Computed values

Task: estimate the rev-vdW-DF2 on r²SCAN+rVV10 geometries result for the reaction Si-CH3 + NH3 → Si-NH2 + CH4 of one molecule with one Si-CH3 bond in non-crystalline SiC hydrogenated to 42 at.% H (cell formula Si40C44H60) (at one 1.89 Å bond picked as typical, with the attacked Si bonded to 4 C, and the leaving C to 3 H and 1 Si at angles of 111°, 111° and 112° to the bond) (remark: barely checked against measurements; the glass is a bond-switching model; probably about 0.2 eV too low, to judge by coupled cluster on molecules).
Answer: saddle-point energy (isolated molecule + pristine glass taken as zero) 2.79 eV and activation energy relative to the molecule's lowest-energy state next to the bond 2.24 eV

Q: What does PBEsol give for the band of the O-H stretch of OH bonded to two Zr (the higher in wavenumber of 2 such; one mode per cell) at the reacting site after the step O-H* + HfCl4 → O-HfCl3* + HCl on (-111) facet of monoclinic ZrO2 hydroxylated to 4.5 bridging OH sites per nm² (1.3 nm² cell) (remark: not checked against measurements; the product may have lower forms; rough, from few k-points)?
A: The absolute IR intensity A per cell (E ∥ surface, both directions summed) is 67 km/mol.

Task: estimate the HSE06 on r²SCAN geometries result for Br-substituted SnO2 (P42/mnm, O-site dopant fraction x = 2.08%, N_Br = 1.1×10²¹ cm⁻³) (periodic array of neutral dopants, at the undoped r2SCAN lattice, site symmetry m, no spin-orbit coupling) (remark: not checked against measurements; another form is close in energy, and other methods may prefer it).
Answer: rigid-band E_F − E_CBM of the pure host at equal electron concentration 1.317 eV and DOS(E_F) of the pristine host under equivalent rigid-band electron doping 1.7e+21 per eV per cm³

Task: estimate the transition-state theory on rev-vdW-DF2//r²SCAN+rVV10 result for the reaction Mo(CO)6 → Mo(CO)5* + CO at a full inhibitor layer of 2,2,6,6-tetramethyl-3,5-heptanedione (enol) (bound by Hthd + OH* → C11H19O2* + H2O; 1.8 per nm²) on amorphous Al2O3 film surface with an areal OH density of 7.2/nm² (1.11 nm² cell, gas at 10 Pa) (remark: not checked against measurements; a structure isn't fully relaxed; from a constrained structure, not a true saddle; one patch of a glass that a learned potential made; the slab has a lower form; with estimated vibrations).
Answer: base-10 logarithm of the unimolecular rate constant from the adsorbed state in s⁻¹ at 250 °C -36.2

Task: estimate the DD-r²SCAN result for a substitutional rhenium impurity at the silicon site (Re_Si) in beta-Si3N4 (P63/m) (net spin 2 μB at charge +1 and 1 μB at charge 0).
Answer: (+/0) CTL above the VBM 2.73 eV and (+/0) CTL below the CBM 4.22 eV

Task: estimate the r²SCAN + Boltzmann transport with a constant mean free path result for B1 NbC (r2SCAN structure) (remark: not checked against measurements).
Answer: three-axis average of the transverse orbital MR at a field-mean free path product of 100 T nm 0.27 %, three-axis average of the transverse orbital MR at a field-mean free path product of 1000 T nm 11 %, ordinary (orbital) longitudinal magnetoresistance averaged over three axes at a field–mean-free-path product of 100 T nm 0.091 % and ordinary (orbital) longitudinal magnetoresistance averaged over three axes at a field–mean-free-path product of 1000 T nm 3.0 %

Task: estimate the PBEsol + defect scattering theory result for a substitutional silicon impurity at the aluminum site (Si_Al) in Al3Zr (I4/mmm) (the 4e Al site, D023 structure) (remark: not checked against measurements).
Answer: Tr(Δρ_0)/(3c) (c → 0) 3.33 μΩ cm per at.%

Task: estimate the PBEsol result for the asymmetric 43.2° grain boundary (5 -8 4)/(-10 -2 1) (Σ35) in L12 Ni3Si (remark: not checked against measurements; may depend on the cell's size).
Answer: grain boundary energy per unit area 1.58 J m⁻²

Task: estimate the B3LYP-D4/C-PCM result for the sixth transition state in the aqueous cleavage of the Si-N bond of Si(SiH3)(NH2)2-NHSiH3 (a cluster model of silicon-rich nitride) by HF (3 further explicit waters, etchant at 1 mol/L, associative path; at this point: Si-N breaks).
Answer: Si-N bond distance (bond to the leaving group) 2.507 Å and absolute value of the imaginary frequency 71 cm⁻¹

Task: estimate the r²SCAN+rVV10 result for Ca and Si co-doped wurtzite AlN (16.7% and 16.7% of cation sites, respectively) (stress-free, one quasi-random Al32Ca8Si8N48 cell, uniform polarization reversal through the layered hexagonal structure) (remark: this method missed its lab check; real films switch at far lower fields).
Answer: E_c,int from the path's maximum slope, forward direction 38.0 MV/cm and intrinsic coercive field from the maximum slope of the switching path, backward 38.7 MV/cm

Q: What does r²SCAN+rVV10 give for sphalerite-structure AlN:(Zn,V) with 25 at.% Zn and 12.5 at.% V relative to all cations (stress-free, one quasi-random Al30Zn12V6N48 cell) (remark: not checked against measurements)?
A: The unit-cell dimension a is 4.428 Å.

Q: What does rev-vdW-DF2 give for Al(CH3CH(CH3)O)I2* → Al(CH3CH(CH3)O)I* + I* on the Al-terminated γ-TiAl(110) surface (remark: this method puts whole depositions too far uphill)?
A: The ΔE of reaction with adsorbates at infinite separation is 0.16 eV.

Q: What does CCSD(T)//ωB97X-D3(BJ) give for the gas-phase ion-pair formation e⁻ + LaCl2Br → LaClBr⁺ + Cl⁻ + e⁻ (remark: not checked against measurements)?
A: The 0 K thermochemical threshold energy is 7.71 eV.

Task: estimate the ωB97M-V//ωB97X-D3(BJ) result for gaseous Rh(C5Me5)(C2H4) (name: (ethylene)(pentamethylcyclopentadienyl)rhodium).
Answer: proportion of Rh 4d character in the extra electron's orbital in the optimised anion structure 52 %, proportion of C 2p character in the extra electron's orbital in the optimised anion structure 34 %, proportion of H 1s character in the extra electron's orbital in the optimised anion structure 5 %, proportion of Rh 5s character in the extra electron's orbital in the optimised anion structure 5 % and rms radius of the anion orbital holding the extra electron after geometry relaxation 1.9 Å

Task: estimate the ωB97M-V//r²SCAN+rVV10 result for EtSH adsorbed on amorphous SiO2 with 4.1 F per nm² (coverage 0.69 per nm², intact) (remark: not checked against measurements; one small patch, and a learned potential made the glass; the surface is metastable, as it has a lower form).
Answer: adsorption energy, defined as E(adsorbate/surface) − E(surface) − E(free adsorbate) -0.48 eV

Q: What does DD-r²SCAN give for interstitial Pt in diamond cubic Si (Fd-3m) (in its lowest form at each charge)?
A: The lowest principal elastic dipole moment at charge 0 (positive sign: defect expands the lattice) is 8.0 eV, the intermediate principal elastic dipole component, charge 0 (sign convention: positive = expansive) is 8.9 eV and the largest eigenvalue of the defect force-dipole tensor at charge 0 (positive when the defect expands the lattice) is 8.9 eV.